Simulation summary

crystal & space group & method & result \\
\hline
trigonal Au$_3$CsS$_2$ & P$\bar{3}$m1, #164 & r2SCAN & density ρ 7.26 g cm⁻³; energy above the convex hull of competing phases -35 meV/atom; cohesive energy (E$_{coh}$) 3.38 eV/atom \\
tetragonal Co$_4$Fe$_2$MnNb & I4/mmm, #139 & r2SCAN & density ρ 8.30 g cm⁻³; energy above the convex hull of competing phases 93 meV/atom; cohesive energy (E$_{coh}$) 4.87 eV/atom; density of states at the Fermi level 0.41 per eV per atom \\